## a-SiO2 with 4.1 Si-CH3 groups/nm², etch step (*O)2Si(CH3)2 + HF(g) + HF(g) → (*O)SiF(CH3)2 + *OH + HF(g) (HF breaking the Si-O back bond, with a second HF as the proton's relay), cleavage of the 1.65 Å bond of the Si initially coordinated by O at 1.64 and 1.65 Å and C at 1.84 and 1.85 Å, cell area 1.45 nm²
HSE06-D3(BJ)//r2SCAN+rVV10 with a CCSD(T) cluster correction results
remark: not checked against measurements; one patch of a glass that a learned potential made; one site of one small amorphous model
ΔE_ads of the co-adsorbed reactant pair (negative if favorable): -0.76 eV